DFT results

NbVS2Se2 (space group P-3m1), spin polarisation off by GGA-PBEsol (remark: doubtful: it includes the strain energy of another functional's geometry) -> energy relative to the ferromagnetic start 9.33 meV per V atom
ordered VPtSe2.5Te1.5 (space group P3m1), AFM stacking of FM (0001) layers by LDA (remark: doubtful: it includes the strain energy of another functional's geometry) -> energy relative to the ferromagnetic start 0.16 meV per V atom
MgV2O4 (space group Cmcm), spins alternating (010) planes by HSE (remark: doubtful: it includes the strain energy of another functional's geometry) -> energy relative to the ferromagnetic start -36.24 meV per V atom
PbVO3 (space group P21/m), AFM stacking of FM (010) layers by optB88-vdW (remark: doubtful: it includes the strain energy of another functional's geometry) -> energy relative to the ferromagnetic start 17.92 meV per V atom
VPt2S6 (space group R-3), AFM stacking of FM (10-11) layers by LDA (remark: doubtful: it includes the strain energy of another functional's geometry) -> energy relative to the ferromagnetic start 84.45 meV per V atom
YVOSe2 (space group C2/m), spin polarisation off by BEEF-vdW (remark: doubtful: it includes the strain energy of another functional's geometry) -> energy relative to the ferromagnetic start 598.1 meV per V atom
Ca2VO4 (space group Pbam), spin polarisation off by rMS-RPBEl (remark: doubtful: it includes the strain energy of another functional's geometry) -> energy relative to the ferromagnetic start 621.1 meV per V atom
VTeS (space group P2/m), AFM stacking of FM (010) layers by r²SCAN (remark: doubtful: it includes the strain energy of another functional's geometry) -> energy relative to the ferromagnetic start 8.76 meV per V atom
V3Pd7 (space group C2/m), spin polarisation off by LDA (remark: doubtful: it includes the strain energy of another functional's geometry) -> energy relative to the ferromagnetic start -85.68 meV per V atom
VPt3Se4Te4 (space group P3m1), AFM stacking of FM (10-10) layers by HSE06+D3(BJ) (remark: doubtful: it includes the strain energy of another functional's geometry) -> energy relative to the ferromagnetic start 14.77 meV per V atom
BaAu2VSe4 (space group I222), spins alternating (110) planes by r²SCAN (remark: doubtful: it includes the strain energy of another functional's geometry) -> energy relative to the ferromagnetic start -5.80 meV per V atom
VPtS3Se (space group P3m1), no spin by RPA@PBEsol (remark: doubtful: it includes the strain energy of another functional's geometry) -> energy relative to the ferromagnetic start 58.66 meV per V atom